Computed values

the gas-phase dissociative ionization e⁻ + BBrI2 → BI2 + Br⁺ + 2 e⁻ | B2GP-PLYP-D3(BJ)//ωB97X-D3(BJ) (remark: not checked against measurements) | thermodynamic threshold (T = 0 K) 15.81 eV
dissociative electron attachment to gas-phase CHFI₂ yielding CHI₂⁻ + F | B2GP-PLYP-D3(BJ)//ωB97X-D3(BJ) (remark: not checked against measurements) | thermodynamic threshold (T = 0 K) 2.52 eV